{"compound": "ZrTa₂SiC₂", "space_group": "P6₃mc, no. 186", "method": "LDA", "density of states N(E) averaged over approximately EF ± 0.4 eV [states/eV per atom]": 0.366}
{"compound": "Sc₄AsSbPBi", "space_group": "P2/m, no. 10", "method": "r²SCAN", "density of states N(E) averaged over approximately EF ± 0.4 eV [states/eV per atom]": 0.141, "maximum zone-centre phonon frequency ω_max of the modelled cell [cm^-1]": 295.4, "alloy formation enthalpy from the P2/m parent compounds Sc₄AsSb₂Bi and Sc₄AsP₂Bi [meV per atom]": 74.76}
{"compound": "PtSn₄", "space_group": "Ccce, no. 68", "method": "N12", "density of states N(E) averaged over approximately EF ± 0.4 eV [states/eV per atom]": 0.347}
{"compound": "ZrTiFeAl₃", "space_group": "R3m, no. 160", "method": "LDA+SOC", "density of states N(E) averaged over approximately EF ± 0.4 eV [states/eV per atom]": 1.092, "highest spin magnetic moment among all atomic sites [Bohr magnetons]": 0.930, "maximum on-site orbital magnetic moment (absolute value) [Bohr magnetons]": 0.040}
{"compound": "TaSi₅C₆", "space_group": "P3m1, no. 156", "method": "HSE06", "density of states N(E) averaged over approximately EF ± 0.4 eV [states/eV per atom]": 0.130}
{"compound": "HfZrPb4", "space_group": "P-1", "method": "OFR2", "density of states N(E) averaged over approximately EF ± 0.4 eV [states/eV per atom]": 0.425, "alloy formation enthalpy from the Cmcm parent compounds ZrPb₂ and HfPb₂ [meV per atom]": 0.309}
{"compound": "Hf₂TiPt₉", "space_group": "P3̄m1, no. 164", "method": "HSE06", "density of states N(E) averaged over approximately EF ± 0.4 eV [states/eV per atom]": 0.280, "maximum zone-centre phonon frequency ω_max of the modelled cell [cm^-1]": 196.4, "alloy formation enthalpy from the Pm3̄m parent compounds TiPt₃ and HfPt₃ [meV per atom]": 8.821}
{"compound": "Co₆Zn₃Sn₂Pb", "space_group": "Immm, no. 71", "method": "HSE06", "remark": "doubtful: the cells may differ in a second way, such as a distortion that only some of them made, so their differences needn't come from the stated change", "density of states N(E) averaged over approximately EF ± 0.4 eV [states/eV per atom]": 0.277, "near-EF spin polarization [%]": -27.14, "highest spin magnetic moment among all atomic sites [Bohr magnetons]": 1.822, "alloy formation enthalpy from the Fm3̄m parent compounds Co₂ZnSn and Co₂ZnPb [meV per atom]": -21.56}